{"compound": "Sr3Ni4Ge4", "space_group": "I-43m", "method": "r2SCAN meta-GGA", "electron occupation of the 3d subshell per nickel atom": 8.9, "centre of gravity of the occupied Ni 3d states with respect to the Fermi energy [eV]": -2.24, "electron occupation of the 4s subshell per germanium atom": 1.6, "centre of gravity of the occupied Ge 4s states with respect to the Fermi energy [eV]": -8.90, "electron occupation of the 4p subshell per germanium atom": 3.5, "centre of gravity of the occupied Ge 4p states with respect to the Fermi energy [eV]": -2.83}
{"compound": "MnPd8Ge2", "space_group": "C2/m", "method": "r2SCAN meta-GGA", "magnetic moment [μB/atom]": 0.00}
{"compound": "Cs2NaWCl6", "space_group": "Fm-3m", "method": "r²SCAN+U+rVV10", "energy above the convex hull [meV per atom]": 0.0, "calculated density [g cm⁻³]": 4.09}
{"compound": "SrMg2Al2", "space_group": "I4/mmm", "method": "r2SCAN meta-GGA", "hyperbolic window width [eV]": 0.00, "mean interband ε″ (800–2500 nm)": 19}
{"compound": "SrZn(SeO4)2", "space_group": "R-3", "method": "HSE06 hybrid DFT", "calculated Eg [eV]": 5.31}
{"compound": "Sb2XeF14", "space_group": "P-1", "method": "r²SCAN+rVV10", "electron occupation of the 5s subshell per antimony atom": 0.6, "occupied Sb 5s band centre relative to the VBM [eV]": -7.43, "electron occupation of the 5p subshell per antimony atom": 0.8, "occupied Sb 5p band centre relative to the VBM [eV]": -4.04, "electron occupation of the 5p subshell per xenon atom": 3.3, "occupied Xe 5p band centre relative to the VBM [eV]": -4.29}
{"compound": "Ba4Au2AsP", "space_group": "P2/m", "method": "r²SCAN+rVV10 shifted to the HSE06 gap", "zero-frequency electronic refractive index": 3.14, "electronic part of the relative permittivity (εel)": 9.83, "refractive index n (λ = 589 nm)": 4.21, "optical anisotropy Δn in the long-wavelength limit": 0.187, "birefringence at 589 nm": 0.046, "photon energy hν at the 1 per micron onset of direct absorption [eV]": 1.13}
{"compound": "C12H14CaN8", "space_group": "P21/c", "method": "r²SCAN+rVV10", "principal component of the electric field gradient at the calcium site [×10²¹ V/m²]": -0.53, "Ca quadrupolar asymmetry parameter ηQ": 0.84, "magnitude of the Ca quadrupole coupling constant [MHz]": 0.523, "highest-frequency Ca NQR line [MHz]": 0.104}
{"compound": "ZrTa3Co2", "space_group": "Fmm2", "method": "r2SCAN meta-GGA", "plasma frequency [eV]": 2.98, "Fermi velocity vF (rms) [×10⁵ m/s]": 2.45, "bulk resistivity × electron mean free path [×10⁻¹⁶ Ω m²]": 15.0, "ħω_p,min [eV]": 2.62, "highest plasma frequency ωp in any direction [eV]": 3.22, "resistivity–mean free path product along the best axis [×10⁻¹⁶ Ω m²]": 12.9}
{"compound": "TlAgNpCl6", "space_group": "P-31c", "method": "r²SCAN+rVV10", "absolute local spin moment on Np including SOC [μB]": 2.73, "total spin moment (SOC included) [μB per formula unit]": 2.87}
{"compound": "Mg2RhSi3", "space_group": "P63/mmc", "method": "r2SCAN meta-GGA", "real part of the relative permittivity at 633 nm": 16, "Im(ε) at 633 nm": 29}
{"compound": "Cu(HSeO3)2·2H2O", "space_group": "P21/c", "method": "r²SCAN+rVV10", "b-axis hole effective mass [mₑ]": 13, "valence-band hole effective mass at an angle of 2° to the reciprocal axis c* [mₑ]": 16, "hole band mass in a direction inclined at 2° to [100] [mₑ]": 34}
{"compound": "ZnMnF6", "space_group": "R-3", "method": "r²SCAN+U", "elastic constant C11 [GPa]": 69.2, "elastic constant C12 [GPa]": -5.6, "elastic constant C13 [GPa]": 33.3, "elastic constant C33 [GPa]": 108, "elastic constant C44 [GPa]": 50.8, "elastic constant C14 [GPa]": -21.1}
{"compound": "Ba3Pt2Ga4", "space_group": "C2/m", "method": "r2SCAN meta-GGA", "plasma frequency [eV]": 2.93, "Fermi velocity vF (rms) [×10⁵ m/s]": 3.95, "bulk resistivity × electron mean free path [×10⁻¹⁶ Ω m²]": 25.5, "ħω_p,min [eV]": 1.80, "highest plasma frequency ωp in any direction [eV]": 3.65, "resistivity–mean free path product along the best axis [×10⁻¹⁶ Ω m²]": 17.2}
{"compound": "TiRh6Al", "space_group": "P4/mmm", "method": "r2SCAN meta-GGA", "D(EF) [per eV per atom]": 0.80}
{"compound": "SrPd8Zn4", "space_group": "I4/mmm", "method": "r2SCAN meta-GGA", "R at λ = 450 nm [%]": 52, "R at λ = 550 nm [%]": 54, "R at λ = 633 nm [%]": 58, "R at λ = 650 nm [%]": 58}